DFT results

compound	symmetry	method	Debye temperature from elastic constants [K]
TaIrCo2	P4/mmm	DFT-PBEsol	456.9
WGeC2	P3m1	DFT-PBEsol	457.6
Ru2GeSi	Fm-3m	DFT-PBEsol	456.0
ordered Si0.5Ge0.5	P-6m2	DFT-PBEsol	448.2
AgCu2Al	P-3m1	DFT (r2SCAN)	328.6
MgPb3Se4	Pm-3m	PET-OMAD-S (machine-learned potential)	205.4
ordered AlSb0.5P0.5	R-3m	DFT-PBEsol	304.7
KNaTe	P4/nmm	r2SCAN+D3(BJ)	189.9
Y3TiN4	Pm-3m	DFT-PBE	666.7
chalcopyrite GaP0.5As0.5	I-42d	DFT-PBEsol	378.1
AgMo3	P4/mmm	DFT-PBE	320.9
ordered SnTe0.5Se0.5	P4/mmm	DFT-PBEsol	226.7
Al2BAs3	P3m1	DFT-PBEsol	417.0
GaScAl2N4	R-3m	DFT-PBEsol	908.2
B2 MgAu	Pm-3m	DFT (LDA)	256.0
KYTe2	R-3m	DFT-PBEsol	203.3